Computed values

## marcasite FeTe2 (010) (Pnnm, No. 58), 9.4 Å film
PBE results
remark: doubtful
electronic density of states near the Fermi level (within about 0.2 eV): 0.907 states/eV per atom

## CaFe2PAs (I4mm), (100) surface, 7.7 Å film
PBEsol results
remark: doubtful
electronic density of states near the Fermi level (within about 0.2 eV): 0.863 states/eV per atom

## LaRhGe3 (100) (I4mm, No. 107), 8.8 Å film
r2SCAN+rVV10 results
electronic density of states near the Fermi level (within about 0.2 eV): 0.460 states/eV per atom

## AgCuAl (100) (Imm2, No. 44), 6.0 Å film
r2SCAN results
electronic density of states near the Fermi level (within about 0.2 eV): 0.303 states/eV per atom